With AM05, we obtain for VAlO4 in Cmmm (remark: doubtful: it includes the strain energy of another functional's geometry) a formation energy of -2.67 eV/atom. With r2SCAN meta-GGA, we obtain for Ta2ScLaO8 in P2 (with the lattice vectors of YScTa2O8) (remark: doubtful) a hole mass (harmonic mean over directions) of 1.847 m_e.